Computed values

Task: estimate the HSE06 result for Sn$_{7}$In$_{2}$(10$\bar{1}$0) surface (P$\bar{3}$1m) (9.9 Å film) (remark: doubtful: the cells may differ in a second way, such as a distortion that only some of them made, so their differences needn't come from the stated change).
Answer: DOS near E$_{F}$ (about ±0.2 eV) 0.373 states/eV per atom

Task: estimate the r²SCAN result for Zn substituting for Al in Ti2VIr2CoAl2 (P-4m2) (1 in 8).
Answer: DOS near E$_{F}$ (about ±0.4 eV) 0.210 states/eV per atom, spin polarization P close to the Fermi level 49.87 %, net magnetic moment of the simulation cell (spin only) 15.03 Bohr magnetons and maximum spin magnetic moment on a single atom 2.240 Bohr magnetons

Q: What does HSE06+D3(BJ) give for Pt$_{2}$Hf$_{2}$Se$_{5}$Te$_{3}$ (Pm) (remark: doubtful: the average over energy may be far from the value at the Fermi level itself, and can even change the other way)?
A: The DOS near E$_{F}$ (about ±0.4 eV) is 0.101 states/eV per atom.

Task: estimate the r²SCAN+SOC result for Mo$_{2}$Nb$_{2}$S$_{3}$Se$_{5}$ (P3m1).
Answer: DOS near E$_{F}$ (about ±0.4 eV) 0.408 states/eV per atom

Task: estimate the PBEsol result for the (010) surface of Mg2Pd3Zn4 (C2/m) (7.8 Å film).
Answer: work function Φ 4.12 eV

Q: What does HSE06 give for Ir$_{6}$Hf$_{5}$Mg(001) surface (Immm) (19.6 Å film) (remark: doubtful: it includes the strain energy of another functional's geometry)?
A: The surface energy is 2.19 J m⁻².

Q: What does MVS give for a neutral antimony-site vacancy (V$_\text{Sb}$) (site 1 of 2) in B$_{7}$P$_{4}$AsSb$_{2}$ (Cm) (28-atom cell)?
A: The net magnetic moment of the simulation cell (spin only) is 1 Bohr magnetons and the maximum spin magnetic moment on a single atom is 0.155 Bohr magnetons.

Task: estimate the PBEsol+SOC result for NbTaGe$_{4}$(110) surface (C2/m) (9.4 Å film).
Answer: work function Φ 4.77 eV

Q: What does r²SCAN+rVV10 give for an isolated sheet of AgHS (Aem2) (2 layers)?
A: The conduction band minimum below the vacuum level is 3.50 eV.

Task: estimate the HSE06 result for a (10$\bar{1}$0)-oriented film of VTl$_{2}$AgCl$_{6}$ (about 12 Å thick (on the ordered crystal's own axes)).
Answer: total magnetic moment per atom 0.20 μB/atom

Task: estimate the HSE06 result for Al$_{4}$P$_{3}$As(11$\bar{2}$0) surface (P3m1) (9.7 Å film).
Answer: VBM depth below vacuum 6.11 eV

Task: estimate the TASK result for neutral antisite phosphorus on the aluminum sublattice (P$_\text{Al}$) (site 5 of 5) in Al$_{5}$GaP$_{3}$As$_{3}$ (Pmm2) (24-atom cell).
Answer: calculated largest E$_{g}$ near the Fermi energy 1.018 eV and calculated E$_{LUMO}$ − E$_{HOMO}$ 0.000 eV

Q: What does MS2 give for a neutral antimony-site vacancy (V$_\text{Sb}$) (site 3 of 3) in Al$_{5}$GaAs$_{3}$Sb$_{3}$ (Pm) (24-atom cell, from the pure elements) (remark: doubtful: it includes the strain energy of another functional's geometry)?
A: The energy of formation is 3.62 eV.

Q: What does PBEsol give for a neutral iron-site vacancy (V$_\text{Fe}$) (next to 8 Fe) in Fe$_{11}$Ge$_{5}$ (Pm$\bar{3}$m) (32-atom cell, Ge-rich)?
A: The energy of formation is 1.50 eV.

Q: What does r²SCAN give for boron at the silicon position (B$_\text{Si}$) in In$_{2}$Na$_{2}$SiS$_{6}$ (Cc) (1 in 4)?
A: The net magnetic moment of the simulation cell (spin only) is 1 Bohr magnetons and the maximum spin magnetic moment on a single atom is 0.266 Bohr magnetons.

Q: What does PBEsol give for SiO$_{2}$(10$\bar{1}$0) surface (R32) (4.6 Å film)?
A: The conduction band minimum below the vacuum level is 3.49 eV.
Measurements on SiO2 (phase not stated) find an electron affinity of 0.9 eV.